At the PBEsol level, Ba3SrSi4N8 (space group No. 8) shows a mean distance from Ba to its 6 nearest neighbours of 2.850 Å and a mean distance from Sr to its 6 nearest neighbours of 2.806 Å.